Relaxed structures from a DFT study of Y on Al's site next to Y on Al's site in Al2O3 (R-3c)

They can include metastable forms and reference structures, such as a clean host or a free molecule. Learned potentials proposed many of the starting structures, and made any amorphous part.

A periodic cell (Al74O114Y2), relaxed in DD-r2SCAN (32.2% exact exchange):
190
Lattice="4.7188 10.8976 -4.2966 7.0782 -9.5354 -4.2966 -11.797 -1.3622 -4.2966" pbc="T T T"
O -0.718 -1.461 -11.819
O 1.637 0.103 -11.824
O -0.917 1.359 -11.83
Al -0.005 0.005 -10.976
Al 0.019 -2.704 -10.494
Al -2.36 1.373 -10.506
Al 2.377 1.352 -10.495
O -3.787 -4.095 -9.673
O 0.962 -4.051 -9.652
O 3.097 -2.82 -9.664
O -1.634 -2.721 -9.692
O -3.983 -1.245 -9.681
O 0.736 -1.232 -9.669
O 5.438 -1.248 -9.671
O -1.431 0.031 -9.673
O 3.274 -0.003 -9.665
O -3.981 1.252 -9.673
O 0.735 1.269 -9.695
O 5.433 1.251 -9.667
O -1.64 2.837 -9.666
O 3.08 2.837 -9.697
O -3.806 4.078 -9.66
O 0.918 4.08 -9.69
O -1.446 -5.029 -9.648
O -1.649 5.339 -9.648
Al -4.806 -5.388 -8.794
Al 0.086 -5.405 -8.801
Al 2.367 -1.354 -8.824
Al 7.072 -1.35 -8.839
Al -2.348 -1.314 -8.838
Al -4.705 2.714 -8.833
Al -0.002 2.723 -8.833
Al 4.712 2.726 -8.836
Al -2.36 6.803 -8.819
Al 2.374 -4.055 -8.351
Al -2.31 -4.026 -8.358
Al -4.696 -0.019 -8.363
Al 0.016 0.011 -8.35
Al 9.444 0.013 -8.363
Al 2.356 4.08 -8.355
Al -4.797 -8.157 -8.337
Al 4.712 0.009 -8.346
Al -2.352 4.09 -8.345
Al -4.728 8.137 -8.345
O -3.076 -8.256 -7.616
O -0.761 -6.722 -7.625
O -3.246 -5.474 -7.606
O 4.002 3.99 -7.553
O -0.912 -9.568 -7.499
O -5.481 -6.695 -7.458
O 1.45 -5.444 -7.518
O -5.455 -4.206 -7.509
O -0.693 -4.179 -7.476
O 3.968 -4.178 -7.505
O -3.052 -2.614 -7.517
O 1.641 -2.601 -7.515
O 6.351 -2.601 -7.52
O -5.531 -1.442 -7.546
O 3.812 -1.368 -7.531
O -0.9 -1.347 -7.516
O 8.514 -1.314 -7.528
O -7.451 -0.147 -7.502
O -3.068 -0.109 -7.527
O 1.648 -0.103 -7.524
O 6.35 -0.102 -7.523
O -5.359 1.479 -7.522
O -0.731 1.481 -7.543
O 3.99 1.487 -7.529
O 8.712 1.479 -7.526
O -3.251 2.737 -7.512
O 1.439 2.723 -7.535
O 6.16 2.727 -7.53
O -5.432 3.974 -7.511
O -0.72 3.983 -7.528
O 8.702 3.975 -7.514
O -7.77 5.578 -7.533
O -3.083 5.559 -7.512
O 1.635 5.555 -7.536
O -5.623 6.806 -7.499
O -0.92 6.807 -7.525
O -3.085 8.061 -7.528
Al -7.106 -6.814 -6.661
Al -2.358 -6.812 -6.687
Al 2.348 -6.818 -6.679
Al -4.673 -2.757 -6.681
Al 0.014 -2.707 -6.668
Al 4.715 -2.714 -6.682
Al 9.468 -2.622 -6.719
Al -6.941 1.354 -6.681
Al -2.348 1.363 -6.689
Al 7.076 1.369 -6.689
Al 4.711 5.445 -6.688
Al -4.71 5.452 -6.674
Al -0.002 5.454 -6.686
Al -2.35 9.517 -6.669
Al 2.358 1.372 -6.644
Al 2.342 -9.535 -6.205
Al -4.745 -5.473 -6.191
Al -0.001 -5.425 -6.195
Al 4.667 -5.428 -6.202
Al -6.994 -1.385 -6.202
Al -2.35 -1.372 -6.215
Al 2.367 -1.352 -6.209
Al 7.09 -1.359 -6.218
Al -4.679 2.738 -6.209
Al 0 2.73 -6.212
Al 4.713 2.736 -6.217
Al -2.357 6.812 -6.202
Al 2.351 6.813 -6.213
Al 7.064 6.775 -6.201
Y -9.466 2.772 -5.851
O 3.049 -8.068 -5.366
O 5.526 -6.865 -5.392
O 0.89 -6.811 -5.397
O -1.642 -5.567 -5.398
O 3.053 -5.56 -5.365
O -8.719 -4.011 -5.36
O -3.986 -4.007 -5.393
O 0.724 -3.979 -5.355
O 5.378 -3.954 -5.353
O -6.145 -2.75 -5.365
O -1.446 -2.734 -5.375
O 3.252 -2.713 -5.356
O -8.713 -1.513 -5.418
O -3.966 -1.502 -5.36
O 0.714 -1.489 -5.379
O 5.462 -1.49 -5.377
O -1.66 0.106 -5.383
O 3.156 0.082 -5.424
O -8.379 1.059 -5.421
O 0.845 1.318 -5.433
O -3.79 1.368 -5.367
O 5.66 1.368 -5.391
O -6.351 2.611 -5.383
O -1.635 2.622 -5.368
O 3.068 2.702 -5.438
O -3.991 4.206 -5.365
O 0.704 4.237 -5.4
O 5.462 4.195 -5.385
O -1.457 5.461 -5.371
O 3.286 5.468 -5.384
O 0.702 6.729 -5.403
O 5.443 6.689 -5.366
O 3.068 8.278 -5.365
O 0.905 9.544 -5.378
O 7.437 -5.549 -5.31
O -6.237 0.069 -5.345
Al -0.05 -0.041 -4.563
Al 4.788 -0.02 -4.567
Al 4.673 -8.196 -4.535
Al -2.359 -4.095 -4.54
Al 2.345 -4.088 -4.523
Al -9.44 -0.092 -4.51
Al -4.658 -0.022 -4.522
Al -2.363 4.1 -4.533
Al 2.333 4.168 -4.529
Al 4.707 8.152 -4.524
Al 2.347 -6.813 -4.058
Al -4.723 -2.736 -4.057
Al 4.68 -2.719 -4.055
Al -7.039 1.288 -4.064
Al -2.368 1.374 -4.067
Al 4.733 5.429 -4.066
Al -0.004 5.473 -4.063
Al -0.015 -2.733 -4.048
Y 2.364 1.389 -3.73
O 1.369 3.108 -3.252
O 3.858 4.014 -3.279
O 1.659 5.508 -3.298
O 1.63 -5.357 -3.22
O -0.923 -4.097 -3.23
O 3.79 -4.09 -3.21
O -3.098 -2.854 -3.228
O 1.62 -2.886 -3.204
O -5.432 -1.266 -3.209
O -0.816 -1.296 -3.237
O 3.989 -1.248 -3.222
O 1.286 -0.275 -3.187
O -3.277 0.007 -3.22
O -5.438 1.247 -3.212
O -0.734 1.232 -3.236
O -3.108 2.839 -3.229
O -0.997 4.133 -3.225
Al 2.357 -1.456 -2.351
Al -2.401 -1.381 -2.389
Al -0.157 2.753 -2.386
Al -0.038 -0.064 -1.909
O 0.755 1.473 -1.154
O -1.652 -0.119 -1.071
O 0.902 -1.396 -1.028

A periodic cell (Al74O114Y2, charge -1, net moment 1 μB), relaxed in DD-r2SCAN (32.2% exact exchange):
190
Lattice="4.7188 10.8976 -4.2966 7.0782 -9.5354 -4.2966 -11.797 -1.3622 -4.2966" pbc="T T T"
O -0.719 -1.46 -11.817
O 1.642 0.106 -11.821
O -0.913 1.36 -11.835
Al 0 0.005 -10.977
Al 0.012 -2.713 -10.497
Al 2.382 1.349 -10.481
Al -2.361 1.368 -10.504
O -3.798 -4.09 -9.675
O 0.947 -4.061 -9.657
O -1.632 -2.754 -9.689
O 3.086 -2.822 -9.667
O 5.436 -1.252 -9.666
O -3.982 -1.245 -9.681
O 0.731 -1.237 -9.67
O -1.435 0.021 -9.676
O -3.982 1.251 -9.669
O 0.731 1.262 -9.689
O -1.642 2.833 -9.672
O 3.08 2.837 -9.68
O -3.805 4.08 -9.663
O 0.916 4.078 -9.686
O -1.648 5.34 -9.656
O -1.493 -5.12 -9.648
O 3.272 -0.011 -9.644
O 5.444 1.247 -9.649
Al -4.786 -5.399 -8.807
Al 0.056 -5.431 -8.817
Al 2.361 -1.359 -8.817
Al 7.074 -1.352 -8.834
Al -2.35 -1.335 -8.839
Al -4.711 2.713 -8.831
Al -0.004 2.724 -8.836
Al 4.714 2.725 -8.828
Al -2.358 6.805 -8.824
Al -2.315 -4.065 -8.371
Al 2.354 -4.062 -8.354
Al -4.706 -0.017 -8.351
Al 0.013 0.011 -8.351
Al 9.442 0.006 -8.356
Al -2.36 4.089 -8.353
Al 2.355 4.082 -8.36
Al -4.778 -8.156 -8.346
Al 4.708 0.009 -8.334
Al -4.725 8.147 -8.347
O -3.078 -8.268 -7.58
O -3.264 -5.469 -7.57
O -0.742 1.483 -7.554
O 4.005 3.994 -7.558
O 1.635 5.567 -7.551
O -5.481 -6.702 -7.462
O -0.716 -6.706 -7.539
O 1.453 -5.444 -7.518
O -5.453 -4.21 -7.514
O -0.698 -4.181 -7.488
O 3.945 -4.168 -7.504
O -3.046 -2.625 -7.524
O 1.634 -2.601 -7.518
O 6.347 -2.601 -7.525
O -5.52 -1.45 -7.546
O 3.809 -1.372 -7.528
O -0.901 -1.349 -7.519
O 8.518 -1.324 -7.521
O -7.442 -0.161 -7.481
O -3.069 -0.114 -7.526
O 1.644 -0.106 -7.523
O 6.35 -0.104 -7.518
O -5.374 1.481 -7.515
O 3.99 1.488 -7.523
O 8.713 1.477 -7.522
O -3.254 2.734 -7.515
O 1.434 2.724 -7.542
O 6.163 2.725 -7.524
O -5.422 3.984 -7.525
O -0.732 3.985 -7.543
O 8.701 3.974 -7.512
O -7.772 5.582 -7.535
O -3.086 5.561 -7.518
O -5.623 6.81 -7.502
O -0.925 6.811 -7.533
O -3.084 8.06 -7.522
O -0.894 -9.583 -7.434
Al -7.101 -6.814 -6.665
Al -2.354 -6.812 -6.69
Al 2.352 -6.81 -6.671
Al -4.668 -2.764 -6.687
Al 0.01 -2.715 -6.674
Al 4.712 -2.713 -6.681
Al 9.463 -2.669 -6.707
Al -6.989 1.353 -6.657
Al -2.35 1.362 -6.691
Al 7.076 1.367 -6.679
Al -4.714 5.451 -6.676
Al -0.008 5.464 -6.711
Al 4.711 5.452 -6.7
Al -2.341 9.507 -6.65
Al 2.351 1.371 -6.63
Al 2.349 -9.536 -6.195
Al -4.735 -5.474 -6.203
Al -0.004 -5.439 -6.207
Al 4.658 -5.414 -6.203
Al -6.983 -1.373 -6.192
Al -2.346 -1.373 -6.22
Al 7.09 -1.361 -6.215
Al 2.367 -1.346 -6.204
Al -4.691 2.731 -6.211
Al -0.007 2.739 -6.22
Al 4.713 2.74 -6.214
Al -2.366 6.812 -6.205
Al 2.346 6.825 -6.224
Al 7.069 6.783 -6.205
Y -9.491 2.617 -6.045
O 0.826 1.321 -5.461
O 3.063 2.717 -5.458
O 0.693 4.274 -5.467
O 3.057 -8.068 -5.358
O 5.515 -6.862 -5.401
O 0.903 -6.812 -5.381
O -1.642 -5.563 -5.391
O 3.054 -5.557 -5.362
O -8.717 -4.002 -5.362
O -3.988 -4.003 -5.391
O 0.723 -3.981 -5.362
O 5.378 -3.949 -5.353
O -6.142 -2.75 -5.364
O -1.444 -2.732 -5.381
O 3.249 -2.713 -5.355
O -8.703 -1.499 -5.405
O -3.956 -1.507 -5.358
O 0.714 -1.489 -5.38
O 5.458 -1.485 -5.377
O -1.656 0.106 -5.386
O 3.16 0.084 -5.428
O -3.784 1.366 -5.367
O 5.657 1.371 -5.384
O -6.324 2.617 -5.373
O -1.638 2.63 -5.369
O -3.996 4.207 -5.373
O 5.474 4.208 -5.408
O -1.47 5.467 -5.378
O 3.288 5.484 -5.417
O 0.692 6.747 -5.423
O 5.447 6.702 -5.372
O 3.071 8.282 -5.366
O 0.912 9.546 -5.369
O 7.435 -5.553 -5.317
O -6.21 0.054 -5.331
O -8.283 1.119 -5.213
Al -0.036 -0.029 -4.566
Al 4.77 -0.014 -4.553
Al 2.319 4.186 -4.593
Al 4.679 -8.194 -4.532
Al -2.355 -4.093 -4.547
Al 2.342 -4.084 -4.525
Al -9.405 -0.069 -4.492
Al -4.647 -0.028 -4.521
Al -2.379 4.108 -4.536
Al 4.708 8.161 -4.523
Al 2.347 -6.814 -4.054
Al -4.719 -2.734 -4.061
Al -0.012 -2.724 -4.054
Al 4.688 -2.719 -4.056
Al -2.371 1.375 -4.072
Al -0.013 5.47 -4.083
Al 4.745 5.45 -4.082
Al -7.013 1.295 -3.994
Y 2.343 1.446 -3.71
O 1.204 3.149 -3.42
O 1.652 5.522 -3.355
O 3.898 4.06 -3.334
O 1.633 -5.349 -3.224
O -0.918 -4.086 -3.239
O 3.792 -4.09 -3.212
O 1.623 -2.878 -3.207
O -3.093 -2.845 -3.231
O -5.421 -1.272 -3.195
O -0.812 -1.294 -3.238
O 3.995 -1.256 -3.217
O 1.286 -0.264 -3.182
O -3.27 0.005 -3.218
O -5.414 1.244 -3.189
O -0.75 1.228 -3.232
O -3.114 2.84 -3.232
O -1.041 4.163 -3.224
Al -2.391 -1.376 -2.386
Al 2.362 -1.438 -2.358
Al -0.199 2.768 -2.411
Al -0.027 -0.051 -1.91
O 0.776 1.5 -1.162
O -1.644 -0.117 -1.067
O 0.905 -1.387 -1.025

A periodic cell (Al74O114Y2, charge +1, net moment 1 μB), relaxed in r2SCAN:
190
Lattice="4.7594 10.9914 -4.332 7.1392 -9.6175 -4.332 -11.8986 -1.3739 -4.332" pbc="T T T"
O -0.746 -1.49 -11.898
O 1.621 0.126 -11.893
O -0.925 1.375 -11.919
Al -0.024 -0.001 -11.058
Al 0.007 -2.735 -10.584
Al -2.378 1.374 -10.585
Al 2.355 1.361 -10.574
O -1.644 -2.859 -9.75
O 3.122 -2.837 -9.777
O -4.013 -1.27 -9.762
O 5.482 -1.258 -9.779
O 3.304 -0.001 -9.78
O -4.019 1.274 -9.751
O 5.481 1.259 -9.773
O 3.119 2.835 -9.778
O -1.649 -5.374 -9.747
O -3.834 -4.113 -9.744
O 0.934 -4.092 -9.741
O 0.729 -1.256 -9.744
O -1.46 -0.001 -9.748
O 0.721 1.26 -9.741
O -1.645 2.837 -9.738
O -3.83 4.12 -9.741
O 0.936 4.094 -9.746
O -1.641 5.324 -9.731
Al -4.77 -5.478 -8.897
Al 0.003 -5.445 -8.905
Al -2.36 -1.377 -8.906
Al 2.384 -1.372 -8.913
Al 7.131 -1.374 -8.919
Al 0.005 2.735 -8.894
Al 4.759 2.748 -8.914
Al -4.747 2.766 -8.906
Al -2.387 6.764 -8.874
Al -4.717 0.052 -8.455
Al -4.791 -8.218 -8.412
Al -2.376 -4.139 -8.433
Al 2.383 -4.113 -8.419
Al 0.012 -0.003 -8.411
Al 4.753 0.003 -8.424
Al 9.513 0.007 -8.419
Al -2.355 4.092 -8.415
Al 2.382 4.1 -8.416
Al -4.855 8.243 -8.425
O -0.895 -9.644 -7.698
O -5.543 -1.448 -7.702
O -3.107 8.192 -7.717
O -3.114 -8.352 -7.59
O -5.498 -6.761 -7.559
O -0.73 -6.76 -7.599
O -3.296 -5.506 -7.583
O 1.461 -5.485 -7.575
O -5.484 -4.257 -7.595
O -0.729 -4.236 -7.588
O 4.018 -4.22 -7.578
O -3.084 -2.647 -7.59
O 1.654 -2.635 -7.592
O 6.407 -2.627 -7.591
O -0.92 -1.377 -7.584
O 3.847 -1.388 -7.613
O 8.589 -1.351 -7.582
O -7.422 -0.063 -7.583
O -3.098 -0.109 -7.584
O 1.666 -0.115 -7.586
O 6.406 -0.112 -7.598
O -5.406 1.541 -7.585
O -0.73 1.477 -7.582
O 4.035 1.488 -7.597
O 8.786 1.485 -7.578
O 1.463 2.732 -7.58
O 6.22 2.743 -7.594
O -3.269 2.763 -7.565
O -5.472 4.032 -7.587
O -0.717 3.997 -7.575
O 4.041 4.01 -7.603
O 8.789 4.009 -7.571
O -7.86 5.603 -7.578
O -3.107 5.603 -7.579
O 1.659 5.587 -7.576
O -5.689 6.868 -7.57
O -0.924 6.832 -7.535
Al 7.135 1.374 -6.763
Al -7.143 -6.879 -6.73
Al -2.37 -6.87 -6.736
Al 2.393 -6.843 -6.717
Al -4.676 -2.853 -6.729
Al 0.005 -2.754 -6.746
Al 4.758 -2.747 -6.748
Al 9.527 -2.71 -6.743
Al -2.364 1.375 -6.733
Al 2.392 1.369 -6.704
Al -7.017 1.509 -6.713
Al -4.761 5.512 -6.735
Al 0.012 5.472 -6.724
Al 4.756 5.487 -6.748
Al -2.382 9.615 -6.741
Al 0.01 -5.502 -6.257
Al -2.381 -1.381 -6.263
Al 2.387 -1.382 -6.271
Al 7.147 -1.385 -6.277
Al 0.009 2.739 -6.253
Al -9.558 2.807 -6.26
Al 4.766 2.753 -6.273
Al 7.13 6.83 -6.261
Al 2.369 6.863 -6.261
Al 2.376 -9.581 -6.236
Al -4.749 -5.537 -6.244
Al 4.738 -5.468 -6.248
Al -4.703 2.79 -6.247
Al -2.354 6.847 -6.236
Y -7.114 -1.391 -5.8
O -9.149 -1.448 -5.48
O 3.192 0.076 -5.48
O -8.609 1.326 -5.52
O 0.876 1.327 -5.453
O 3.115 2.703 -5.466
O 3.117 -8.123 -5.393
O 0.926 -6.869 -5.415
O 5.654 -6.849 -5.402
O -1.63 -5.64 -5.421
O 3.102 -5.603 -5.407
O 7.847 -5.584 -5.371
O -3.933 -4.078 -5.433
O -8.794 -4.005 -5.433
O 0.72 -4.022 -5.422
O 5.478 -4.007 -5.408
O -6.037 -3.075 -5.398
O -1.464 -2.763 -5.43
O 3.293 -2.761 -5.424
O -4.055 -1.5 -5.432
O 0.718 -1.51 -5.435
O 5.507 -1.513 -5.433
O -1.673 0.102 -5.42
O -6.212 0.416 -5.359
O -3.784 1.416 -5.397
O 5.721 1.372 -5.445
O -1.627 2.647 -5.397
O -6.395 2.753 -5.43
O 0.724 4.246 -5.422
O 5.497 4.228 -5.415
O -4.013 4.262 -5.408
O -1.456 5.489 -5.397
O 3.311 5.512 -5.426
O 5.486 6.743 -5.413
O 0.724 6.761 -5.418
O 3.068 8.342 -5.402
O 0.889 9.621 -5.438
Al 4.754 -8.239 -4.561
Al -2.339 -4.161 -4.577
Al 2.363 -4.129 -4.579
Al -0.049 -0.047 -4.601
Al 4.834 -0.044 -4.615
Al -2.371 4.132 -4.558
Al 2.371 4.178 -4.605
Al 4.709 8.199 -4.561
Al -4.656 0.044 -4.536
Al -9.609 0.055 -4.544
Al 2.381 -6.874 -4.082
Al -4.731 -2.827 -4.072
Al -0.028 -2.759 -4.1
Al 4.736 -2.76 -4.094
Al -7.074 1.43 -4.06
Al -2.355 1.405 -4.082
Al 0.003 5.507 -4.079
Al 4.773 5.496 -4.101
Y 2.444 1.351 -3.747
O -0.927 -4.135 -3.256
O 1.618 -2.929 -3.257
O -5.53 -1.279 -3.348
O -0.84 -1.31 -3.273
O 3.966 -1.259 -3.296
O 3.835 4.122 -3.265
O 1.664 5.475 -3.263
O 1.65 -5.407 -3.243
O 3.832 -4.128 -3.239
O -3.121 -2.885 -3.246
O 1.258 -0.272 -3.236
O -3.302 0.01 -3.241
O -5.457 1.29 -3.187
O -0.725 1.262 -3.245
O -3.104 2.873 -3.236
O 1.498 3.115 -3.219
O -0.954 4.158 -3.229
Al 2.306 -1.49 -2.413
Al -2.426 -1.399 -2.403
Al -0.079 2.791 -2.375
Al -0.063 -0.056 -1.916
O 0.827 -1.454 -1.06
O -1.684 -0.117 -1.073
O 0.687 1.503 -1.125

A periodic cell (Al74O114Y2), relaxed in r2SCAN:
190
Lattice="4.7594 10.9914 -4.332 7.1392 -9.6175 -4.332 -11.8986 -1.3739 -4.332" pbc="T T T"
O -0.725 -1.474 -11.916
O 1.651 0.104 -11.921
O -0.925 1.371 -11.927
Al -0.005 0.005 -11.069
Al 0.019 -2.728 -10.578
Al -2.38 1.385 -10.59
Al 2.398 1.363 -10.579
O -3.821 -4.129 -9.752
O -1.648 -2.746 -9.772
O -4.017 -1.255 -9.761
O 5.485 -1.259 -9.751
O -1.443 0.031 -9.753
O -4.016 1.263 -9.753
O 0.741 1.28 -9.774
O 3.106 2.862 -9.776
O 0.925 4.115 -9.769
O -1.461 -5.076 -9.727
O 0.969 -4.087 -9.732
O 3.123 -2.845 -9.743
O 0.742 -1.243 -9.748
O 3.303 -0.003 -9.744
O 5.48 1.262 -9.746
O -1.654 2.861 -9.745
O -3.838 4.114 -9.739
O -1.664 5.386 -9.728
Al 0.086 -5.453 -8.876
Al -4.846 -5.434 -8.869
Al 2.387 -1.366 -8.898
Al 7.133 -1.362 -8.915
Al -2.368 -1.326 -8.914
Al -4.746 2.737 -8.908
Al -0.002 2.747 -8.908
Al 4.753 2.75 -8.91
Al -2.381 6.862 -8.893
Al -4.836 -8.227 -8.403
Al -2.33 -4.062 -8.425
Al 2.395 -4.091 -8.418
Al -4.737 -0.02 -8.43
Al 0.016 0.01 -8.417
Al 4.753 0.009 -8.412
Al 9.525 0.013 -8.43
Al -2.373 4.125 -8.412
Al 2.376 4.116 -8.421
Al -4.769 8.207 -8.412
O -3.103 -8.328 -7.676
O -0.766 -6.781 -7.686
O -3.274 -5.52 -7.667
O -0.92 -9.65 -7.56
O 1.463 -5.491 -7.58
O -5.502 -4.242 -7.571
O 4.002 -4.214 -7.566
O -3.078 -2.636 -7.579
O 1.655 -2.624 -7.577
O 6.406 -2.623 -7.582
O -5.58 -1.453 -7.608
O -0.908 -1.359 -7.578
O 3.845 -1.38 -7.593
O 8.587 -1.326 -7.59
O -7.519 -0.148 -7.563
O -3.094 -0.11 -7.589
O 1.662 -0.104 -7.586
O 6.405 -0.104 -7.586
O -5.407 1.491 -7.584
O -0.737 1.493 -7.606
O 4.025 1.499 -7.59
O 8.787 1.492 -7.588
O 1.451 2.747 -7.597
O -3.279 2.76 -7.574
O 6.213 2.75 -7.592
O -5.479 4.009 -7.573
O -0.727 4.017 -7.589
O 4.037 4.024 -7.615
O 8.777 4.01 -7.576
O -7.838 5.626 -7.595
O -3.11 5.607 -7.573
O 1.649 5.603 -7.598
O -5.672 6.865 -7.56
O -0.928 6.866 -7.587
O -3.112 8.131 -7.59
O -5.528 -6.752 -7.519
O -0.699 -4.216 -7.537
Al 9.549 -2.647 -6.777
Al -7.167 -6.873 -6.718
Al -2.378 -6.87 -6.744
Al 2.368 -6.877 -6.736
Al -4.714 -2.78 -6.738
Al 0.014 -2.73 -6.725
Al 4.756 -2.737 -6.739
Al -7.004 1.368 -6.739
Al -2.368 1.374 -6.747
Al 2.378 1.383 -6.699
Al 7.137 1.381 -6.746
Al -4.751 5.498 -6.73
Al -0.002 5.501 -6.743
Al 4.751 5.492 -6.745
Al -2.371 9.598 -6.726
Al 2.362 -9.617 -6.254
Al 4.708 -5.475 -6.251
Al -7.056 -1.396 -6.251
Al -2.37 -1.384 -6.264
Al 2.387 -1.364 -6.258
Al 7.151 -1.37 -6.267
Al -4.719 2.761 -6.258
Al 0 2.754 -6.262
Al 4.753 2.759 -6.266
Al 7.125 6.834 -6.25
Al -2.378 6.87 -6.251
Al 2.371 6.872 -6.262
Al -4.786 -5.52 -6.24
Al -0.001 -5.471 -6.244
Y -9.547 2.794 -5.9
O -8.788 -1.525 -5.462
O 3.182 0.083 -5.469
O -8.452 1.072 -5.463
O 0.853 1.33 -5.479
O 3.095 2.724 -5.482
O 3.076 -8.137 -5.41
O 0.898 -6.869 -5.441
O 5.575 -6.923 -5.437
O -1.656 -5.614 -5.442
O 3.08 -5.608 -5.409
O 7.504 -5.597 -5.354
O -8.794 -4.044 -5.404
O -4.021 -4.041 -5.438
O 0.731 -4.012 -5.399
O 5.426 -3.987 -5.397
O -6.199 -2.773 -5.409
O -1.458 -2.757 -5.419
O 3.28 -2.737 -5.4
O -4.001 -1.515 -5.404
O 0.72 -1.501 -5.423
O 5.508 -1.502 -5.422
O -6.292 0.071 -5.389
O -1.674 0.107 -5.428
O -3.822 1.379 -5.412
O 5.708 1.379 -5.435
O -6.404 2.633 -5.427
O -1.649 2.645 -5.413
O -4.025 4.242 -5.41
O 5.509 4.232 -5.43
O 0.711 4.273 -5.444
O -1.47 5.508 -5.415
O 3.314 5.514 -5.429
O 5.49 6.747 -5.41
O 0.709 6.787 -5.447
O 3.095 8.349 -5.409
O 0.913 9.627 -5.422
Al 4.714 -8.266 -4.575
Al -2.379 -4.13 -4.58
Al 2.366 -4.123 -4.562
Al -4.699 -0.022 -4.562
Al -0.049 -0.039 -4.604
Al 4.826 -0.019 -4.607
Al -2.383 4.135 -4.572
Al 2.355 4.202 -4.567
Al 4.747 8.222 -4.563
Al -9.522 -0.092 -4.549
Al 2.368 -6.872 -4.089
Al -4.764 -2.759 -4.088
Al -0.015 -2.756 -4.079
Al 4.72 -2.743 -4.087
Al -7.099 1.299 -4.095
Al -2.389 1.386 -4.099
Al -0.003 5.52 -4.095
Al 4.774 5.476 -4.098
Y 2.383 1.401 -3.76
O -0.931 -4.132 -3.256
O -3.125 -2.878 -3.255
O -0.822 -1.306 -3.263
O -0.74 1.243 -3.263
O -3.134 2.863 -3.256
O 1.384 3.132 -3.279
O 3.891 4.05 -3.306
O -1.004 4.168 -3.252
O 1.673 5.552 -3.325
O 1.644 -5.403 -3.247
O 3.823 -4.126 -3.237
O 1.634 -2.91 -3.231
O -5.479 -1.277 -3.235
O 4.024 -1.259 -3.248
O 1.298 -0.274 -3.213
O -3.305 0.007 -3.247
O -5.484 1.258 -3.238
Al 2.378 -1.467 -2.372
Al -2.422 -1.393 -2.411
Al -0.156 2.776 -2.407
Al -0.038 -0.064 -1.923
O 0.76 1.485 -1.162
O -1.667 -0.12 -1.08
O 0.91 -1.408 -1.037
